Calculated properties

## CrTa2CN2 (space group I4/mmm)
DFT-PBEsol results
remark: without LO-TO splitting
highest-frequency Γ mode without LO–TO splitting: 865 cm^-1

## Na2PtS2 (space group Immm)
DFT-PBEsol results
remark: without LO-TO splitting
highest-frequency Γ mode without LO–TO splitting: 354 cm^-1

## CoTi3Cu4 (space group P4mm)
MACE-MPA-0 (machine-learned potential) results
remark: without LO-TO splitting
highest-frequency Γ mode without LO–TO splitting: 283 cm^-1

## Pd3Al (space group P63/mmc)
DFT-HSE06 results
remark: without LO-TO splitting
highest-frequency Γ mode without LO–TO splitting: 240 cm^-1

## Hf2ZnAl (space group Pmmm)
DFT-PBEsol results
remark: without LO-TO splitting
highest-frequency Γ mode without LO–TO splitting: 294 cm^-1

## ordered MoS0.5Se1.5 (space group P3m1), ε_biax = +1.5% in the (0001) plane
GFN1-xTB (tight binding) results
remark: doubtful: it relaxed to a cell whose proportions differ from the given one's by over 8%; without LO-TO splitting
highest-frequency Γ mode without LO–TO splitting: 353 cm^-1

## AgGaCl3Br (space group P1)
DFT-r2SCAN results
remark: without LO-TO splitting
highest-frequency Γ mode without LO–TO splitting: 361 cm^-1

## ordered Mg0.75Zn0.25O (space group Pmmm)
DFT-PBEsol results
remark: without LO-TO splitting
highest-frequency Γ mode without LO–TO splitting: 565 cm^-1

## V2Co (space group I4/mcm)
DFT-HSE06 results
remark: without LO-TO splitting
highest-frequency Γ mode without LO–TO splitting: 358 cm^-1

## NaAuSe (space group P6_3/mmc)
DFT (LDA) results
remark: without LO-TO splitting
highest-frequency Γ mode without LO–TO splitting: 163 cm^-1

## Mg2CuAlSe4 (space group I-42m)
PET-OMat-S (machine-learned potential) results
remark: without LO-TO splitting
highest-frequency Γ mode without LO–TO splitting: 337 cm^-1

## RbYS2 (space group R-3m), applied [11-20]–[0001] shear of +3.6%
DFT-PBEsol results
remark: without LO-TO splitting
highest-frequency Γ mode without LO–TO splitting: 270 cm^-1